PET-OMat-S (machine-learned potential) gives RhNi5Cu2Al8 intermetallic (No. 65) (remark: without LO-TO splitting) an ω_max(Γ) of 358 cm⁻¹.
GGA-PBEsol gives cubic perovskite CaZrO3 (remark: without LO-TO splitting) an ω_max(Γ) of 609 cm⁻¹.
MACE-MPA-0 (machine-learned potential) gives Mg4PbP2As2 (No. 123) (remark: without LO-TO splitting) an ω_max(Γ) of 410 cm⁻¹.
GGA-PBE predicts that ordered In0.5Ga0.25Al0.25N (No. 8) (remark: without LO-TO splitting) has an ω_max(Γ) of 671 cm⁻¹.